Simulation summary

When B on Si's site next to B on Si's site in 4H-SiC [P63mc] (4H polytype, charge -1, C1 symmetry, local vibrational mode: the 3rd highest of 5, mostly of atoms other than the defect's B and B, in a phonon gap) is calculated with r²SCAN, the share of the mode's kinetic energy (on a C 1.75 Å from the defect's B) is 0.18, the share of the mode's kinetic energy (on a C 1.65 Å from the defect's B) is 0.17, the share of the mode's kinetic energy (on a C 1.66 Å from the defect's B) is 0.16, the share of the mode's kinetic energy (on a C 1.77 Å from the defect's B) is 0.12, the share of the mode's kinetic energy (on the defect's B with the longer distance to its nearest C) is 0.04 and the share of the mode's kinetic energy (on a C 1.81 Å from the defect's B) is 0.04.